Calculated properties

r²SCAN predicts that the (11-20) Rh3Co4 surface (R-3m, #166) (slab thickness = 5.2 Å) has a work function Φ of 4.37 eV. LDA gives a nanosheet of Hf2TiTe6 (C2/m, #12) (2L) a work function Φ of 5.12 eV.